Computed values

| Formula | Space group | System | Method | Result |
|---|---|---|---|---|
| C (carbon) | Fd-3m, no. 227 | B on a lattice site complexed with Si on a lattice site (B_C–Si_C), charge 0, spin 1/2, about C3v symmetry, nucleus: C with 3 C at 1.53 to 1.55 Å and 1 B at 1.54 Å, 1.54 Å from the atom with the most spin, mean of 3 alike | PBEsol on HSE06 geometries | A_iso(¹³C) 0.30 MHz; anisotropic ¹³C HFC A_aniso (A∥ = A_iso + 2A_aniso) 5.03 MHz; site spin magnetisation (Voronoi-cell integration) 0.037 electrons |
| 4H-carborundum | P6_3mc, no. 186 | B at the Si position complexed with Cl at the C position (B_Si–Cl_C), 4H polytype, charge -1, spin 1/2, on the hexagonal site of C and the quasi-cubic site of Si, about C1 symmetry, nucleus: C with 4 Si at 1.88 to 1.89 Å, 4.42 Å from the atom with the most spin | DFT-HSE06 | A_iso(¹³C) 23.1 MHz; anisotropic ¹³C HFC A_aniso (A∥ = A_iso + 2A_aniso) 1.47 MHz; site spin magnetisation (Voronoi-cell integration) 0.016 electrons; PAW-sphere s spin population of the atom 0.003 electrons; p-projected spin magnetization within the atom's PAW sphere 0.008 electrons |